{"formula": "TiWSe4", "case": "nanosheet", "xc": "DFT (PBE)", "ΔEf [eV/atom]": -0.7}
{"formula": "Janus SnSSe", "case": "nanosheet, 1 layer", "xc": "PET-OMat-S+D3(BJ) (machine-learned potential)", "ΔEf [eV/atom]": -0.4}